Experiment gives V3Sn (Pm-3n) a formation enthalpy of -66.9 kJ/mol, or -0.173 eV/atom (cubic, 298 K). At the PET-OMat-S (machine-learned potential) level, A15 V3Sn shows an energy of formation of -0.07 eV per atom. According to HSE06 hybrid DFT, Ba2Sb2O7 (Imma) (remark: without LO-TO splitting) has a top optical phonon of 752 cm⁻¹. At the RS-DDH level, Au3VTe4 (P-43m) (in the Ag3VTe4 lattice) shows a computed band gap of 1.05 eV. According to DFT (PBEsol), Al4GeHfO10 (Amm2) (pressurized to 10 GPa) has a computed smallest direct gap of 4.216 eV. At the r2SCANh level, LaLuCu2O2Se2 (P4mm) shows a computed smallest direct gap of 2.163 eV. According to r2SCAN meta-GGA, VGe (P213) (remark: without LO-TO splitting) has a top optical phonon of 336 cm⁻¹. According to AM05, Mg2Co3Ga (R-3m) (-2% (0001) biaxial strain) has a net moment of 0.63 μB per atom. According to r2SCAN meta-GGA, AlBP2 (R3m) (pressurized to 4 GPa) has a lattice constant a of 3.480 Å, a lattice constant c of 17.68 Å, a density of 2.679 g/cm³, a mean distance to the nearest neighbour of 2.063 Å, a shortest distance from P to its first shell of neighbours of 1.956 Å and a longest distance from P to its first shell of neighbours of 2.340 Å. According to MACE-MPA-0 (machine-learned potential), Y3InO (Pm-3m) has a longitudinal speed of sound in a polycrystal of 4.746 km/s, a transverse speed of sound in a polycrystal of 2.808 km/s and an elastic Debye temperature of 328.3 K. According to HSE06 hybrid DFT, Ag2HgSnS2Se2 (Fmm2) ((001) biaxial strain, ε_∥ = +2.4%, ε_⊥ = 0) has a computed smallest direct gap of 0.610 eV, an energy relative to the unstrained cell of 9.429 meV/atom and a mean in-plane stress, positive in tension of 2.282 GPa. According to DFT (PBEsol), Fr2PIBr4 (I4mm) has a computed smallest direct gap of 2.297 eV. At the DFT (PBEsol) level, NaLi3Sn2O6 (P1) shows a static permittivity of 8.6.